* CuWO₃F₂ (P2₁/m, No. 11), external pressure of 16 GPa: PBEsol+U total magnetic moment per atom 0.14 μ_B/atom
* MgLa₂MnO₆ (R-3, No. 148): B3LYP total magnetic moment per atom 0.30 μ_B/atom